Compound & Theory & Remark & Dielectric film density [g/cc] & Optical dielectric constant of the insulator \\
\hline
interface between Sc$_{2}$O$_{3}$ and InGaSb$_{2}$ & r2SCAN & a learned potential made the glass; this method failed its lab check & 3.718 & 4.258 \\